First-principles data

Within transition-state theory on r²SCAN+rVV10 (no better than guessing on published processes), the initial uptake of tricarbonyl(1,3-cyclohexadiene)ruthenium after the inhibitor bis(dimethylamino)dimethylsilane (100 Pa; a layer with a one-molecule gap in each cell wherever it stays) on pair of bare Ru(0001) and, as its reference, amorphous SiO$_{2}$ with 4.1 OH/nm² (precursor supplied at 10 Pa) (remark: this method missed its lab check on sticking probabilities; first steps on ideal surfaces, not a film's selectivity; one patch of a glass that a learned potential made; the limits are for a further step that takes 1 s or no time; the slab has a lower form; this approach missed its lab check on selectivity; uptake on Ru(0001) may be too high; uptake on SiO2 may be too high) is found to have a lower limit of log_10[R$_{uptake}$(Ru(0001))/R$_{uptake}$(SiO$_{2}$)] at 150 °C of 13.5, a lower limit of log_10[R$_{uptake}$(Ru(0001))/R$_{uptake}$(SiO$_{2}$)] at 250 °C of 12.0, a lower limit of log_10[R$_{uptake}$(Ru(0001))/R$_{uptake}$(SiO$_{2}$)] at 350 °C of 11.0, an upper limit of log10 of the uptake rate on Ru(0001) over that on SiO$_{2}$ at 150 °C of 16.2, an upper limit of log10 of the uptake rate on Ru(0001) over that on SiO$_{2}$ at 250 °C of 13.9 and an upper limit of log10 of the uptake rate on Ru(0001) over that on SiO$_{2}$ at 350 °C of 12.2.